First-principles data

lithium tantalate (LiTaO3) (space group R-3c), sheared by +2.25% between the [0001] and [1-100] axes
functional: LAK
calculated band gap: 3.96 eV
lab value: unstrained LiTaO3 (R3c): band gap = 4.7 eV

Ag2PbSe3 (space group Cmc21)
functional: DFT (PBEsol)
density of states within about 0.4 eV of the Fermi level: 0.495 states/eV per atom

TiZr3Rh4 (space group Pmmm)
functional: r2SCAN meta-GGA
energy of formation: -0.80 eV per atom

C8H6CrO4 (space group P-1)
functional: DFT-LDA
remark: doubtful
mean electron mass: 6.92 electron masses

Zr3S4Te2 (space group P3m1), at 1.5 GPa
functional: vdW-DF2
calculated band gap: 0.00 eV

SrHSeBr (space group P63mc)
functional: DFT (PBEsol)
hole mass (harmonic mean over directions): 1.234 m_e
shear modulus (Hill average): 3.45 GPa
Young's modulus (Hill average): 9.77 GPa
elastic constant C11: 26.18 GPa
elastic constant C12: 25.43 GPa

TiMoHfO9 (space group P4mm)
functional: DFT (PBEsol)
calculated band gap: 0.00 eV

IrPtAg2Al4 (space group P4mm), +3% axial strain along [100] at fixed cross-section
functional: r2SCAN+SOC
density of states within about 0.2 eV of the Fermi level: 0.300 states/eV per atom
energy relative to the unstrained cell: 8.037 meV/atom
uniaxial stress, positive in tension: 5.098 GPa

InTaNi2 (space group P4/mmm), same cell size and shape as AlTaNi2
functional: DFT (PBEsol)
calculated band gap: 0.00 eV

Zr3AlN (space group Cmcm), uniaxial strain ε = +1.5% along [001]
functional: DFT-LDA
density of states within about 0.2 eV of the Fermi level: 0.641 states/eV per atom

Pb2Sn2CdS5 (space group R3m)
functional: HSE06 hybrid DFT
calculated smallest direct gap: 0.493 eV

In5NAs2Sb2 (space group R3m)
functional: MS1
energy of formation: 0.06 eV per atom